chalcostibite CuSbS2 | DFT-HSE06 | theoretical widest gap near the Fermi level: 1.601 eV | theoretical gap between filled and empty levels: 1.601 eV [measured: band gap = 1.5 eV (approximate)]
CoAg2Al2 [R3m], Ni incorporated on the Co sublattice, 1 of 7 replaced | DFT-r2SCAN | density of states within about 0.4 eV of the Fermi level: 0.392 states/eV per atom | spin polarisation near the Fermi level: -18.24 % | net spin moment of the cell: 10.17 μB | largest spin moment on one atom: 1.735 μB
Mg2VI6 [P-31m], two-dimensional (2D) nanosheet, 1-layer-thick film | DFT-r2SCAN (remark: doubtful: it includes the strain energy of another functional's geometry) | formation energy: -1.3 eV per atom
Co3PdNi [R3m] | r2SCAN-L (remark: doubtful: it includes the strain energy of another functional's geometry) | formation energy: 0.1 eV per atom